Simulation summary

orthorhombic Sr<sub>2</sub>Cu<sub>2</sub>Al (Immm) by optB86b-vdW => mean density of states in a window of roughly ±0.2 eV centred on E<sub>F</sub> 0.618 states/eV per atom
orthorhombic ordered Be<sub>2</sub>Zr<sub>0.5</sub>Ti<sub>0.5</sub> (Immm), -0.5% biaxial strain in the (001) plane by HISS => mean density of states in a window of roughly ±0.2 eV centred on E<sub>F</sub> 0.352 states/eV per atom
tetragonal AuLi<sub>4</sub> (I4/mmm) by DFT (PBEsol) => mean density of states in a window of roughly ±0.2 eV centred on E<sub>F</sub> 0.365 states/eV per atom, single-crystal elastic constant C11 30.12 GPa, single-crystal elastic constant C12 34.65 GPa, single-crystal elastic constant C13 17.13 GPa, single-crystal elastic constant C33 32.46 GPa, single-crystal elastic constant C44 17.64 GPa
A15 V<sub>3</sub>Pt (Pm-3n), -1.5% uniaxial strain along [110] by DFT (r2SCAN) => mean density of states in a window of roughly ±0.2 eV centred on E<sub>F</sub> 1.354 states/eV per atom, strain-induced change in total energy 2.447 meV/atom, axial stress under uniaxial loading (tensile positive) -4.016 GPa
tetragonal YAuZn<sub>2</sub>Ga (I-4m2) by hybrid DFT (HSE06) => mean density of states in a window of roughly ±0.2 eV centred on E<sub>F</sub> 0.416 states/eV per atom
tetragonal Rb<sub>2</sub>In<sub>2</sub>PbSn (P4mm), +1.8% shear strain between [001] and [110] by WC (remark: doubtful) => mean density of states in a window of roughly ±0.2 eV centred on E<sub>F</sub> 0.221 states/eV per atom
1T-niobium ditelluride by HSE06+D3(BJ) => mean density of states in a window of roughly ±0.2 eV centred on E<sub>F</sub> 0.495 states/eV per atom, average v<sub>F</sub> 5.871 10⁵ m/s
orthorhombic platinum digermanide (Pnnm), +3.6% uniaxial strain along [001] by WC => mean density of states in a window of roughly ±0.2 eV centred on E<sub>F</sub> 0.436 states/eV per atom
full-Heusler LiIrGa<sub>2</sub> by AM05 => mean density of states in a window of roughly ±0.2 eV centred on E<sub>F</sub> 0.378 states/eV per atom, average v<sub>F</sub> 8.255 10⁵ m/s
Mg2Pd3Sb (P-3m1), -2.4% biaxial strain in the (0001) plane by hybrid DFT (HSE06) => mean density of states in a window of roughly ±0.2 eV centred on E<sub>F</sub> 0.291 states/eV per atom, strain-induced change in total energy 12.95 meV/atom, ⟨σ<sub>∥</sub>⟩ (tension positive) -5.480 GPa
NiAs-type titanium monosulfide by hybrid DFT (HSE06) => mean density of states in a window of roughly ±0.2 eV centred on E<sub>F</sub> 0.349 states/eV per atom, average v<sub>F</sub> 3.254 10⁵ m/s
tetragonal BaSr<sub>2</sub>CaPd (P4/mmm) by DFT (PBEsol) => mean density of states in a window of roughly ±0.2 eV centred on E<sub>F</sub> 0.827 states/eV per atom, Voigt–Reuss–Hill shear modulus 11.26 GPa, VRH Young's modulus 28.81 GPa, single-crystal elastic constant C11 41.83 GPa, single-crystal elastic constant C12 10.79 GPa, single-crystal elastic constant C13 12.98 GPa